Calculated properties

Calculations on a Zn atom (neighbours O at 1.89, 1.94 and 1.99 Å; H at 1.68 Å; nearest metal Ga at 3.16 Å; 1.68 Å from the defect) at an O vacancy holding one H (charge 0; as H on metal; the missing O was bonded to 2 Ga and 1 Zn; nearest metals Ga at 1.6 Å, Ga at 1.9 Å, Zn at 2.2 Å, Ga at 3.2 Å and Ga at 3.3 Å) in amorphous phase of In-Ga-Zn-O with 1:3:2 cation stoichiometry with DFT-r2SCAN (remark: not checked against measurements; a learned potential made the glass; the isotropic part lacks core polarization; this form is never the stable one in HSE06) yield an isotropic ⁶⁷Zn hyperfine coupling of 76.9 MHz, a principal ⁶⁷Zn hyperfine value (smallest in size) of 69.6 MHz, a principal ⁶⁷Zn hyperfine value (middle in size) of 71.5 MHz and a principal ⁶⁷Zn hyperfine value (largest in size) of 89.5 MHz.
With r2SCAN ΔSCF on r2SCAN+rVV10 geometries, we obtain for a Mg atom (bonded to 2 C, and to 2 O of the surface) of intact adsorbed MgCp2 on bare amorphous InGaZnO4 (coverage 0.86 per nm²) (remark: not checked against measurements; one small patch, and a learned potential made the glass; partly dissociated, with a bond stretched by over 18%; at best metastable, as a reacted form is lower) a core-level Mg 2p3/2 binding-energy shift (relative to Mg bonded to 10 C in gaseous MgCp2) of -0.46 eV, an initial-state part of the Mg 2p3/2 shift (relative to Mg bonded to 10 C in gaseous MgCp2) of 0.72 eV and a final-state (screening) part of the Mg 2p3/2 shift (relative to Mg bonded to 10 C in gaseous MgCp2) of -1.18 eV.
Calculations on one impact of a neutral 25 eV Ar atom on Si(100)-(2×1) surface with all dimers doubly occupied by F (one per dimer atom) (incident along the normal, aimed at a point 0.1 Å from the highest Si atom, on a line that passes 0.59 Å from F 1.5 Å above the top and 0.10 Å from Si at the top, slab at 0 K, depths below the host's highest atom, negative above it) with r2SCAN molecular dynamics (remark: one trajectory, not a mean) yield a kinetic energy of the slab (at 42.2 fs) of 15.54 eV, a kinetic energy of the slab (at 61.6 fs) of 15.57 eV, a kinetic energy of the slab (at 103.5 fs) of 11.11 eV, a kinetic energy of the slab (at 146.3 fs) of 5.20 eV, a kinetic energy of the slab (at 215.3 fs) of 6.40 eV and a kinetic energy of the slab (at 247.4 fs) of 8.39 eV.
With DFT-r2SCAN, we obtain for an In atom (bonded to 6 O; 3.70 Å from the defect) at an O vacancy (charge +2; the missing O was bonded to 2 In, 1 Ga and 1 Zn; nearest metals Zn at 2.1 Å, In at 2.5 Å, In at 2.5 Å, Ga at 2.7 Å and In at 3.5 Å) in amorphous phase of In-Ga-Zn-O with 3:1:1 cation stoichiometry (remark: not checked against measurements; a learned potential made the glass; includes a lasting rearrangement of the glass; without the cell's charged background, about 0.2 eV higher per unit of positive charge; with the core hole its sign may differ) an initial-state In 1s binding-energy shift (relative to its element's mean in the defect-free film) of -0.16 eV and an initial-state In 1s binding-energy shift (relative to the same atom without the defect) of -0.08 eV.